Calculated properties

Task: estimate the GGA-PBEsol result for Au2PdSn in P-6m2.
Answer: E_f 0.00 eV/atom